Computed values

Calculations on interstitial O near the interface of amorphous HfO2 on amorphous InGa3Zn2O8 (0.2 Å into the amorphous InGa3Zn2O8 from interface 1, bonded to 1 Hf + 1 O + 1 Zn at charge 0, bonded to 1 Hf + 1 In + 1 Zn at charge -2) with TASK (remark: one site in one model; shallow levels aren't counted; includes a wider rearrangement of the stack; the defect moves or rebonds away from this site; its depth differs with its charge) yield a q(E_F = E_VBM), a-InGa3Zn2O8 of 0.00 e and a q at E_F = E_CBM of amorphous InGa3Zn2O8 of -2 e.